DFT results

According to DFT (r2SCAN), RuAl (space group Pm-3m) (in tension along [211], other stresses relaxed) (remark: run without spin, though a magnetic state lies lower at the highest stress) has a length of the most stretched Ru–Al bond at 0% tensile strain of 2.582 Å, a length of the most stretched Ru–Al bond at 1% tensile strain of 2.602 Å, a length of the most stretched Ru–Al bond at 2.5% tensile strain of 2.633 Å, a length of the most stretched Ru–Al bond at 5% tensile strain of 2.687 Å, a length of the most stretched Ru–Al bond at 7.5% tensile strain of 2.742 Å and a length of the most stretched Ru–Al bond at 10% tensile strain of 2.799 Å.